First-principles data

1. Ni2WTi3 (space group P4/mmm): MACE-MPA-0 (machine-learned potential) (remark: without LO-TO splitting) highest optical phonon frequency at Γ 261 1/cm
2. HgK2SiS3Se (space group Cm): DFT-HSE06 (remark: without LO-TO splitting) highest optical phonon frequency at Γ 527 1/cm
3. AgCdPO4 (space group I-4): DFT-r2SCAN mass per unit volume 4.736 g/cm3, average nearest-neighbor distance 1.751 Å, length of lattice vector a 5.452 Å, c-axis lattice parameter 7.437 Å, ⟨d⟩ from the Cd site to its 4 NNs 2.175 Å
4. La6Te4SO (space group C2/m): BEEF-vdW mean density of states in a window of roughly ±0.4 eV centred on E_F 0.731 states/eV per atom, mixing enthalpy with respect to P-3m1 La3Te2S and P-3m1 La3Te2O 10.59 meV atom⁻¹
5. SiGe4C (space group P3m1): DFT-r2SCAN (remark: without LO-TO splitting) highest optical phonon frequency at Γ 646 1/cm
6. SnCdK2Br6 (space group R3): AM05 formation energy -1.3 eV/atom
7. ZnCs2F4 (space group I4/mmm): PET-MAD-S 1.6 (machine-learned potential) (remark: without LO-TO splitting) highest optical phonon frequency at Γ 386 1/cm
8. SeP2O6F2 (space group P-3): RS-DDH calculated band gap E_g 6.4 eV
9. CaPtZnAl2 (space group I4mm): WC calculated band gap E_g 0.0 eV
10. Fe2LiSiP (space group I4mm): DFT-r2SCAN mass per unit volume 4.550 g/cm3, average nearest-neighbor distance 2.318 Å, length of lattice vector a 3.760 Å, c-axis lattice parameter 9.176 Å, ⟨d⟩ from the Li site to its 18 NNs 2.988 Å
11. CrV3 (space group P4/mmm): DFT-HSE06 mean density of states in a window of roughly ±0.2 eV centred on E_F 1.028 states/eV per atom, Fermi velocity averaged over the Fermi surface 4.455 10⁵ m/s, elastic modulus C11 300.7 GPa, elastic modulus C12 229.8 GPa, elastic modulus C13 169.6 GPa, elastic modulus C33 243.5 GPa
12. AcSr2NaTe3Se (space group Pm): DFT-r2SCAN effective mass of electrons 0.43 m_0
13. rock-salt MgSe (space group Fm-3m): PBEsol on HSE06 bands + SOC direction-averaged μ_e at 300 K 142.6 cm²/(V s), mean μ_e in the strained plane at 300 K 142.6 cm²/(V s), μ_e at 300 K (⊥ strained plane) 142.6 cm²/(V s), μ_h (300 K, directional average) 22.67 cm²/(V s), average hole drift mobility in the plane of strain at 300 K 22.67 cm²/(V s), mobility of holes along the normal to the strained plane at T = 300 K 22.67 cm²/(V s)
14. MoGeSi (space group F222): DFT-r2SCAN formation energy -0.2 eV/atom
15. BaSr4Te5 (space group I4/mmm): PET-OMat-S (machine-learned potential) (remark: without LO-TO splitting) highest optical phonon frequency at Γ 136 1/cm
16. AgAu2CuCs4 (space group Pmm2): DFT-r2SCAN mean density of states in a window of roughly ±0.4 eV centred on E_F 0.239 states/eV per atom, Γ-point frequency of the computational cell's topmost phonon branch 188.2 1/cm, mixing enthalpy with respect to Pmm2 Cs4Au3Ag and Pmm2 Cs4Cu3Ag -10.70 meV atom⁻¹
17. Sn2HfS2Se4 (space group P3m1): rVV10 elastic modulus C33 35.57 GPa, elastic modulus C44 8.23 GPa, Poisson's ratio (Voigt–Reuss–Hill average) 0.270
18. CuAgBa (space group P-6m2): DFT-PBEsol ρ_ab (phonon-limited, 300 K) 13.06 uOhm cm, ρ_ph(300 K) along c 20.45 uOhm cm, electron-phonon mass enhancement parameter λ 0.221, conduction-electron mean free path at 300 K 14.57 nm
19. BeCd4SSe4 (space group Imm2): PET-OMat-S (machine-learned potential) incompressibility 51 GPa
20. Ca3SnF2 (space group Cmcm), +1.6% biaxial strain in the (001) plane, other dimensions held: DFT-r2SCAN (remark: doubtful) average ε_∞ 9.246, direction-averaged n(0) 3.041
21. Al2In2AsP3 (space group P3m1): PET-MAD-S 1.6+D3(BJ) (machine-learned potential) mean atomic volume 23 Å³ per atom
22. Sc4In2C (space group I4/mmm): DFT-r2SCAN mass per unit volume 4.655 g/cm3, average nearest-neighbor distance 2.488 Å, length of lattice vector a 4.536 Å, c-axis lattice parameter 14.62 Å, ⟨d⟩ from the C site to its 6 NNs 2.274 Å
23. NiPtCo2Cu2 (space group P4/mmm), (001) plane strained biaxially by +1%, remaining dimensions unchanged: DFT (LDA) mean density of states in a window of roughly ±0.2 eV centred on E_F 1.243 states/eV per atom, spin polarization around the Fermi energy -67.95 %, highest spin magnetic moment among all atomic sites 1.687 Bohr magnetons
24. ScK2RbCl6 (space group R-3), [11-20] axis strained uniaxially by +0.5%: DFT (LDA) ΔE vs. the undeformed cell 0.041 meV atom⁻¹, uniaxial stress (+ tensile, − compressive) 0.088 GPa